| compound | case | method | remark | result |
|---|---|---|---|---|
| a-Si₂N₂O (NH₂: 1.7 nm⁻², OH: 3.4 nm⁻², NH: 3.4 nm⁻²) | reaction O-H* + B2H6 → O-BH2* + BH3* + H2 (with further changes of bonds), surface cell area 1.18 nm² | optB88-vdW//r2SCAN+rVV10 | not checked against measurements; its edge-sharing tetrahedra may be unusually reactive; one patch of a glass that a learned potential made; other bonds change too; the gaseous product is hardly bound there; the slab has a lower form | reaction energy (from the separated reactants to the adsorbed products) -0.37 eV |
| amorphous MoO₃, OH coverage 4.1 nm⁻² (native MoOx model) | reaction O-H* + MoO2Cl2 → O-MoO2Cl* + HCl, surface cell area 1.46 nm² | ωB97M-V//r2SCAN+rVV10 | not checked against measurements; one patch of a glass that a learned potential made | reaction energy (from the separated reactants to the separated products) -0.05 eV |